Calculated properties

## a-InGaZnO (In:Ga:Zn = 5:1:6), O atom (neighbours Zn at 2.03 Å (which has 5 O), In at 2.15 Å (5 O), In at 2.16 Å (6 O), In at 2.21 Å (5 O)), pristine, quenched model 5
r²SCAN ΔSCF results
remark: not checked against measurements; a learned potential made the glass
O 1s core-level binding energy shift relative to the O average in the defect-free film: 0.10 eV

## amorphous Al2O3 film on amorphous InGaZnO4, O atom (bonded to 3 Al at 1.77 to 1.88 Å; 4.1 Å from the defect's centre; 3.7 Å into the amorphous Al2O3 from the interface) at an O vacancy with added 2 F (charge 0; 2.4 Å into the amorphous Al2O3 from the interface) in a stack
HSE06 ΔSCF results
remark: atoms' shifts narrowly missed their lab check; one small model of the interface
O 1s binding energy shift relative to the average inside the defect-free amorphous Al2O3: 0.51 eV

## amorphous HfO2 on amorphous InGa3Zn2O8, O atom (bonded to 1 H at 0.98 Å and 2 Hf at 2.22 to 2.40 Å; bonded to the added H; 0.7 Å into the amorphous InGa3Zn2O8 from the interface) at interstitial H (charge +1; 0.9 Å into the amorphous InGa3Zn2O8 from the interface) in a stack
PBEsol ΔSCF on HSE06 geometries results
remark: atoms' shifts narrowly missed their lab check; one small model of the interface
XPS binding-energy shift of O 1s from the same atom's defect-free value: 1.48 eV
initial-state contribution to the O 1s core-level shift relative to the same atom without the defect: 0.75 eV
core-hole screening contribution to the O 1s shift with respect to the same atom in the absence of the defect: 0.73 eV

## non-crystalline In-Ga oxide of metal composition In:Ga = 3:1, O atom (of those within 4 Å) whose 1s level changes most at an O vacancy holding two H (charge 0)
LAK ΔSCF on r²SCAN geometries results
remark: not checked against measurements; a learned potential made the glass
mean O 1s core-level binding-energy shift over 8 sites (relative to the O mean in the defect-free film): -0.25 eV
lowest O 1s core-level shift among 8 sites, relative to the mean O 1s binding energy of the defect-free film: -0.58 eV
highest O 1s core-level shift among 8 sites, relative to the mean O 1s binding energy of the defect-free film: 0.25 eV
1σ width of the O 1s core-level shift (CLS) distribution for 8 sites: 0.28 eV